Compound; Symmetry; System; Theory; Remark; Dislocation binding energy for a Fermi level 0.07 eV above the valence band maximum, positive if attractive [eV]; Dislocation binding energy for a Fermi level 0.59 eV above the valence band maximum, positive if attractive [eV]
Si; Fd-3m; Sn on Si's site at the 90° Shockley partial, Burgers vector 1/6⟨112⟩, line along ⟨110⟩, glide plane (111), core structure: glide set, with the double-period reconstruction, one defect per 15.4 Å of line; r2SCAN meta-GGA; this method missed its lab check; 0.50; 0.50